First-principles data

orthorhombic Ga<sub>4</sub>PdIrY<sub>2</sub> (space group Amm2, No. 38) by r2SCAN meta-GGA -> Bader partial charge averaged over Y sites 1.71 e, Bader partial charge averaged over Ir sites -1.68 e, Bader partial charge averaged over Pd sites -1.21 e, Bader partial charge averaged over Ga sites -0.13 e
Y3Ag4In2 (space group C2/m) by r2SCAN meta-GGA -> Bader partial charge averaged over Y sites 1.67 e, Bader partial charge averaged over Ag sites -0.95 e, Bader partial charge averaged over In sites -0.60 e
tetragonal In<sub>4</sub>Ti<sub>5</sub> (space group I4/mmm, No. 139) by r2SCAN meta-GGA -> Bader partial charge averaged over Ti sites 0.60 e, Bader partial charge averaged over In sites -0.75 e
monoclinic CuNaSbTe<sub>3</sub> (space group P2<sub>1</sub>/m, No. 11) by r2SCAN+rVV10 -> Bader partial charge averaged over Na sites 0.85 e, Bader partial charge averaged over Cu sites 0.18 e, Bader partial charge averaged over Sb sites 0.69 e, Bader partial charge averaged over Te sites -0.57 e
tetragonal CuFeSc<sub>2</sub> (space group P4/mmm, No. 123) by r2SCAN meta-GGA -> Bader partial charge averaged over Sc sites 1.41 e, Bader partial charge averaged over Fe sites -1.44 e, Bader partial charge averaged over Cu sites -1.37 e
monoclinic MnSrRbBr<sub>5</sub> (space group C2/c, No. 15) by r2SCAN+U+rVV10 -> Bader partial charge averaged over Rb sites 0.87 e, Bader partial charge averaged over Sr sites 1.59 e, Bader partial charge averaged over Mn sites 1.32 e, Bader partial charge averaged over Br sites -0.76 e
rhombohedral Mg<sub>9</sub>Y<sub>2</sub>Ba (space group R-3m, No. 166) by r2SCAN meta-GGA -> Bader partial charge averaged over Ba sites 1.02 e, Bader partial charge averaged over Y sites 1.17 e, Bader partial charge averaged over Mg sites -0.37 e
tetragonal SnAgMg<sub>2</sub> (space group P4/mmm, No. 123) by r2SCAN meta-GGA -> Bader partial charge averaged over Mg sites 1.53 e, Bader partial charge averaged over Ag sites -1.82 e, Bader partial charge averaged over Sn sites -1.23 e